Computed values

| Crystal | Functional | Remark | Result |
|---|---|---|---|
| WS2, doped with 10^20.46 cm⁻³ Nb, grown at 775 °C with anion share 0.6 | VASP (PBEsol with hybrid band edges) | an upper limit | log10 of the compensating charge concentration in cm⁻³ 12 |
| Ge with 50% Si, doped with 10^19.2 cm⁻³ B, grown at 900 °C | VASP (PBEsol with hybrid band edges) | an upper limit | log10 of the compensating charge concentration in cm⁻³ 12 |
| crystal of GaAs grown at anion share 0.6 and a temperature of 520 °C, with magnesium doping of 10^16.7 per cm³ | HSE (33% exact exchange) defect energies in mass action | an upper limit | log10 of the compensating charge concentration in cm⁻³ 12 |
| Cu2O, doped with 10^18.5 cm⁻³ N, grown at 1100 °C with anion share 1 | Our DFT code (r²SCAN) | - | log10 of the compensating charge concentration in cm⁻³ 17.31 |
| B-doped diamond (C) with a dopant concentration of 10^18.75 cm⁻³, annealed at 575 °C after growth at 1700 °C and a hydrogen pressure of 10^−3 bar | VASP (PBEsol with hybrid band edges) | hydrogen from H2 or its compound with the anion, whichever gives it the lower chemical potential; an upper limit | log10 of the compensating charge concentration in cm⁻³ 12 |
| MoSe2, doped with 10^20.46 cm⁻³ Nb, grown at 1100 °C with anion share 0.85 | Our DFT code (r²SCAN) | an upper limit | log10 of the compensating charge concentration in cm⁻³ 12 |
| CuGaO$_2$ with 10^17 lithium dopant atoms per cubic centimetre, synthesized at 630 °C with the anion share set to 0 and the copper share to 1 | VASP (PBEsol) | an upper limit | log10 of the compensating charge concentration in cm⁻³ 12 |
| crystal of InP grown at anion share 0.7 and a temperature of 600 °C, with magnesium doping of 10^15.5 per cm³ | Our DFT code (r²SCAN) | an upper limit | log10 of the compensating charge concentration in cm⁻³ 12 |
| CuGaSe2 with 27% CuGaS2, doped with 10^18 cm⁻³ Na, grown at 950 °C with anion share 0.9 and copper share 0.9 | VASP (PBEsol) | - | log10 of the compensating charge concentration in cm⁻³ 18.26; supersaturation (μ − μ$_{sat}$) -0.421 eV |
| WS2 with 30% WSe2, doped with 10^19 cm⁻³ Ta, grown at 900 °C with anion share 0 | VASP (PBEsol with hybrid band edges) | an upper limit | log10 of the compensating charge concentration in cm⁻³ 12 |
| ZnTe, doped with 10^18 cm⁻³ As, grown at 600 °C with anion share 0.2 | VASP (PBEsol) | an upper limit | log10 of the compensating charge concentration in cm⁻³ 12 |
| Si, doped with 10^19.71 cm⁻³ B, grown at 1200 °C | Our DFT code (r²SCAN) | an upper limit | log10 of the compensating charge concentration in cm⁻³ 12 |